r2SCAN on HSE06 geometries run on ZrSiO4 (I41/amd), vacancy of O next to a vacancy of O, charge -1, spin 1/2, about C2 symmetry (remark: this charge is never the stable one) finished: sum of O atomic spin populations = 0.21 electrons, sum of Si atomic spin populations = 0.04 electrons, sum of Zr atomic spin populations = 0.75 electrons